Calculated properties

| Crystal | Space group | Method | Result |
|---|---|---|---|
| IrCs2F7 | C2/c | r2SCAN | number of electrons in occupied 5p states per Cs atom 6.0; occupied Cs 5p band centre relative to the VBM -6.31 eV; number of electrons in occupied 5d states per Ir atom 6.1; occupied Ir 5d band centre relative to the VBM -3.94 eV; number of electrons in occupied 2p states per F atom 5.6; occupied F 2p band centre relative to the VBM -3.74 eV |
| C12H7Cl4NO2S | P-1 | r²SCAN+rVV10 | number of electrons in occupied 2p states per N atom 3.9; occupied N 2p band centre relative to the VBM -5.59 eV; number of electrons in occupied 3p states per S atom 1.5; occupied S 3p band centre relative to the VBM -7.78 eV; number of electrons in occupied 3p states per Cl atom 5.1; occupied Cl 3p band centre relative to the VBM -3.05 eV |
| WYGe3 | P6_3/mmc | r2SCAN | number of electrons in occupied 4d states per Y atom 2.0; barycentre of the filled part of the Y 4d band referenced to the Fermi energy -3.83 eV; number of electrons in occupied 5d states per W atom 5.2; barycentre of the filled part of the W 5d band referenced to the Fermi energy -3.19 eV; number of electrons in occupied 4s states per Ge atom 1.3; barycentre of the filled part of the Ge 4s band referenced to the Fermi energy -9.74 eV |
| C11H10Cl2N2O4 | P-1 | r²SCAN+rVV10 | number of electrons in occupied 2p states per N atom 3.3; occupied N 2p band centre relative to the VBM -5.57 eV; number of electrons in occupied 3p states per Cl atom 5.1; occupied Cl 3p band centre relative to the VBM -3.48 eV |
| CaCs2At2Cl2 | I4/mmm | r²SCAN+rVV10 | number of electrons in occupied 5p states per Cs atom 6.0; occupied Cs 5p band centre relative to the VBM -7.17 eV; number of electrons in occupied 6p states per At atom 5.7; occupied At 6p band centre relative to the VBM -0.54 eV; number of electrons in occupied 3p states per Cl atom 5.8; occupied Cl 3p band centre relative to the VBM -2.65 eV |
| La4ON3 | Cmmm | r2SCAN | number of electrons in occupied 2p states per N atom 4.0; barycentre of the filled part of the N 2p band referenced to the Fermi energy -2.53 eV |
| InIr2Sr2 | C2/c | r2SCAN | number of electrons in occupied 5d states per Ir atom 8.4; barycentre of the filled part of the Ir 5d band referenced to the Fermi energy -1.98 eV; number of electrons in occupied 5s states per In atom 1.4; barycentre of the filled part of the In 5s band referenced to the Fermi energy -5.62 eV; number of electrons in occupied 5p states per In atom 2.4; barycentre of the filled part of the In 5p band referenced to the Fermi energy -2.34 eV |
| AlAuZr2 | I4/mmm | r2SCAN | number of electrons in occupied 4d states per Zr atom 3.2; barycentre of the filled part of the Zr 4d band referenced to the Fermi energy -1.82 eV; number of electrons in occupied 5d states per Au atom 9.5; barycentre of the filled part of the Au 5d band referenced to the Fermi energy -5.20 eV; number of electrons in occupied 3p states per Al atom 2.4; barycentre of the filled part of the Al 3p band referenced to the Fermi energy -2.55 eV |
| ZrHfAsP | P6_3mc | r2SCAN | number of electrons in occupied 5d states per Hf atom 3.1; number of electrons in occupied 4d states per Zr atom 3.1; barycentre of the filled part of the Zr 4d band referenced to the Fermi energy -3.13 eV; number of electrons in occupied 4s states per As atom 1.5; barycentre of the filled part of the As 4s band referenced to the Fermi energy -11.46 eV; number of electrons in occupied 4p states per As atom 3.8 |
| Ni6GeSe2 | I4mm | r2SCAN | number of electrons in occupied 4p states per Se atom 4.5; barycentre of the filled part of the Se 4p band referenced to the Fermi energy -5.22 eV |
| Zn3PdSr2 | Pmm2 | r2SCAN | number of electrons in occupied 4d states per Pd atom 9.7; barycentre of the filled part of the Pd 4d band referenced to the Fermi energy -2.91 eV; number of electrons in occupied 3d states per Zn atom 10; barycentre of the filled part of the Zn 3d band referenced to the Fermi energy -7.45 eV |
| Na2NiCO7P | P1 | r²SCAN+U | number of electrons in occupied 2p states per O atom 4.9; barycentre of the filled part of the O 2p band referenced to the Fermi energy -3.43 eV |
| Ag2Mg9La | I4_1/amd | r2SCAN | number of electrons in occupied 5d states per La atom 2.9; barycentre of the filled part of the La 5d band referenced to the Fermi energy -1.15 eV; number of electrons in occupied 4f states per La atom 0.1; barycentre of the filled part of the La 4f band referenced to the Fermi energy -0.77 eV; number of electrons in occupied 4d states per Ag atom 9.9; barycentre of the filled part of the Ag 4d band referenced to the Fermi energy -5.23 eV |
| dicobalt arsenide | Amm2 | r2SCAN | number of electrons in occupied 3d states per Co atom 7.9; barycentre of the filled part of the Co 3d band referenced to the Fermi energy -2.11 eV; number of electrons in occupied 4s states per As atom 1.6; barycentre of the filled part of the As 4s band referenced to the Fermi energy -12.81 eV; number of electrons in occupied 4p states per As atom 3.8; barycentre of the filled part of the As 4p band referenced to the Fermi energy -5.32 eV |
| CeRhGa | Pnma | r2SCAN | number of electrons in occupied 4s states per Ga atom 1.1; barycentre of the filled part of the Ga 4s band referenced to the Fermi energy -6.64 eV; number of electrons in occupied 4p states per Ga atom 1.9; barycentre of the filled part of the Ga 4p band referenced to the Fermi energy -2.50 eV |
| GaYBa2Te5 | Cmc2_1 | r²SCAN+rVV10 | number of electrons in occupied 5p states per Ba atom 6.0; occupied Ba 5p band centre relative to the VBM -12.96 eV; number of electrons in occupied 4d states per Y atom 1.8; number of electrons in occupied 4s states per Ga atom 1.2; occupied Ga 4s band centre relative to the VBM -6.78 eV; number of electrons in occupied 4p states per Ga atom 1.9 |
| CuRh2CoLa8 | P2/m | r2SCAN | number of electrons in occupied 4d states per Rh atom 8.3; barycentre of the filled part of the Rh 4d band referenced to the Fermi energy -2.90 eV; number of electrons in occupied 3d states per Cu atom 9.6; barycentre of the filled part of the Cu 3d band referenced to the Fermi energy -3.54 eV |
| ZrNa2GeSe4 | P2/m | r2SCAN | number of electrons in occupied 4d states per Zr atom 2.6; number of electrons in occupied 4s states per Ge atom 1.9; occupied Ge 4s band centre relative to the VBM -6.64 eV; number of electrons in occupied 4p states per Ge atom 1.9; number of electrons in occupied 4p states per Se atom 4.8; occupied Se 4p band centre relative to the VBM -2.88 eV |
| Ta4Nb5Pd2 | P-1 | r2SCAN | number of electrons in occupied 5d states per Ta atom 4.0; barycentre of the filled part of the Ta 5d band referenced to the Fermi energy -1.99 eV; number of electrons in occupied 4d states per Nb atom 4.3; barycentre of the filled part of the Nb 4d band referenced to the Fermi energy -1.91 eV; number of electrons in occupied 4d states per Pd atom 9.1; barycentre of the filled part of the Pd 4d band referenced to the Fermi energy -3.74 eV |
| Os2AcSi2 | I4/mmm | r2SCAN | number of electrons in occupied 6d states per Ac atom 2.2; barycentre of the filled part of the Ac 6d band referenced to the Fermi energy -3.33 eV; number of electrons in occupied 5f states per Ac atom 0.5; barycentre of the filled part of the Ac 5f band referenced to the Fermi energy -3.36 eV; number of electrons in occupied 5d states per Os atom 7.2; barycentre of the filled part of the Os 5d band referenced to the Fermi energy -2.63 eV |
| Bi4Pd15Mg | P4/mmm | r2SCAN | number of electrons in occupied 4d states per Pd atom 9.4; barycentre of the filled part of the Pd 4d band referenced to the Fermi energy -2.87 eV; number of electrons in occupied 6s states per Bi atom 1.7; barycentre of the filled part of the Bi 6s band referenced to the Fermi energy -11.50 eV; number of electrons in occupied 6p states per Bi atom 2.9; barycentre of the filled part of the Bi 6p band referenced to the Fermi energy -4.78 eV |
| AgAl4 | I4/mmm | r2SCAN | number of electrons in occupied 4d states per Ag atom 9.7; barycentre of the filled part of the Ag 4d band referenced to the Fermi energy -6.00 eV; number of electrons in occupied 3p states per Al atom 2.2; barycentre of the filled part of the Al 3p band referenced to the Fermi energy -4.46 eV |
| SnTb2S5 | Pbam | r2SCAN | number of electrons in occupied 5d states per Tb atom 1.8; number of electrons in occupied 5s states per Sn atom 1.2; occupied Sn 5s band centre relative to the VBM -8.21 eV; number of electrons in occupied 5p states per Sn atom 1.9; number of electrons in occupied 3p states per S atom 4.7; occupied S 3p band centre relative to the VBM -2.63 eV |
| Sn2Au3Ge2 | C2/m | r2SCAN | number of electrons in occupied 5d states per Au atom 9.6; barycentre of the filled part of the Au 5d band referenced to the Fermi energy -4.95 eV; number of electrons in occupied 5s states per Sn atom 1.8; barycentre of the filled part of the Sn 5s band referenced to the Fermi energy -6.80 eV; number of electrons in occupied 5p states per Sn atom 2.3; barycentre of the filled part of the Sn 5p band referenced to the Fermi energy -3.50 eV |